## substrate-free ZrO2 film 6 cation layers thick, cut parallel to the (101) plane of the tetragonal P42/nmc crystal, indexed with a = 3.6 Å, b = 3.6 Å, c = 5.2 Å, no adsorbates, La-doped in the first cation layer, 2 La on Zr sites and 1 O vacancy per 45 Å² cell
LDA on r2SCAN+rVV10 geometries results
remark: not checked against measurements
La solution energy with hexagonal La2O3 as reactant and monoclinic ZrO2 as product: -1.052 eV per La
doping-induced change in the vacuum level difference (dopant-side surface minus opposite surface): -0.44 eV